crystal  space group  case  theory  result
Hg$_3$S$_6$Te$_2$Zn$_5$  #156  +0.5% strain applied along the [0001] axis  HSE06  calculated minimum vertical band gap 0.575 eV; energy relative to the unstrained structure 0.176 meV atom⁻¹; axial stress under uniaxial loading (tensile positive) 0.464 GPa
As$_3$Be$_4$Cs  #123  -  HSE06  calculated minimum vertical band gap 1.394 eV
Sc2InSe4Cl  C2/m  -  r²SCAN0  calculated minimum vertical band gap 2.547 eV
Hg$_2$Pb$_3$Te$_6$Zn  #8  -  TM  calculated minimum vertical band gap 1.067 eV
AlRbS$_2$  #40  -  r²SCAN0  calculated minimum vertical band gap 5.250 eV; median optical transition energy 9.273 eV
Au$_2$O  #74  -  HSE06  calculated minimum vertical band gap 1.344 eV
Mo$_2$S$_2$SeTe$_5$W$_2$  #8  (001) in-plane biaxial strain of +3%  HSE06+D3  calculated minimum vertical band gap 1.353 eV; energy relative to the unstrained structure 23.20 meV atom⁻¹; mean in-plane stress σ$_∥$ (positive = tensile) 5.247 GPa
Bi$_2$HfO$_6$Pb  #146  -  PBEsol  calculated minimum vertical band gap 2.414 eV